When rhombohedral GST427 is calculated with r2SCAN+rVV10, the calculated band gap is 0.27 eV.
We ran RPBE on Ag17Cu23(01-1) surface (P1, No. 1) and found that its surface energy γ is 0.81 J/m^2.
When Cu4Ge(121) surface (I4/m, No. 87) is calculated with the study of adsorption in HSE06+D4 (starting from r2SCAN's structures), the E_ads of COOH (HSE06+D4) is -0.44 eV, the HSE06-D4 relative adsorption energy ΔΔE_ads(COOH − HCOO) is 0.83 eV and the E_ads of HCOO (HSE06+D4) is -1.27 eV.
When wolframite-type nickel(II) molybdate (element: Li) is calculated with r2SCAN+U, the theoretical specific capacity for lithium insertion is 119 mAh/g.
We ran HSE06 with spin-orbit coupling where it matters, at 300 K on Sn2Zn2AsP3 (C2, No. 5) and found that its m*_DOS,h (HSE06) is 0.48 m_e.
When ScLaGe (I4/mmm, No. 139) is calculated with r2SCAN meta-GGA, the max. atomic moment is 0.26 μ_B, the net magnetization is 0.15 T, the magnitude of the spin polarisation of the Fermi-level density of states is 62 % and the energetic preference for ferromagnetism over the lowest-lying alternative ordering is 10 meV per magnetic atom.
We ran B3LYP on InAu31S16 (R-3m, No. 166) and found that its bandgap calculated with spin–orbit coupling (SOC) is 2.46 eV, its D_calc is 8.68 g/cm³ and its energy above the convex hull of competing phases is 15 meV per atom.
When ScHf3N4 (C2/m) is calculated with r2SCAN meta-GGA, the shear modulus G is 181 GPa and the modulus of elasticity in tension is 443 GPa.
When Cu2Sr3O6 (I4/mmm, No. 139) is calculated with r2SCAN meta-GGA, the max. atomic moment is 0.68 μ_B, the net magnetization is 0.00 T, the magnitude of the spin polarisation of the Fermi-level density of states is 0.00 % and the energetic preference for ferromagnetism over the lowest-lying alternative ordering is -39 meV per magnetic atom.
When Ba3ZnGe2 (Pnma) is calculated with r2SCAN+rVV10, the shear modulus G is 14 GPa and the modulus of elasticity in tension is 35 GPa.
We ran r2SCAN meta-GGA on orthorhombic CaHfO3 (Pnma) and found that its self-trapped hole level depth is 1.89 eV and its hole self-trapping energy is 0.661 eV.
We ran r2SCAN+rVV10, averaged at 300 K on LiTaF6 (R-3) and found that its direction-averaged hole mass is 14.69 m_e.
We ran r2SCAN+rVV10 on CdCu2SiSe4(001) surface (I-42m, No. 121) and found that its depth of the valence band maximum below the vacuum level in semilocal DFT is 4.84 eV and its E_vac − E_CBM (semilocal DFT) is 4.07 eV.
When MnCd4TeSe4 (I-4, No. 82) is calculated with r2SCAN+rVV10, the volume is 28.8 Å³/atom.
When AlPt7Sr2As3 (I-4m2, No. 119) is calculated with r2SCAN meta-GGA, the bulk modulus B is 137 GPa.
We ran r2SCAN meta-GGA on W3Ti (Immm, No. 71) and found that its H2O adsorption energy (r2SCAN) is -0.80 eV, its NH3 adsorption energy (r2SCAN) is -1.04 eV and its ΔEad(H2O) − ΔEad(NH3) from DFT with r²SCAN is 0.242 eV.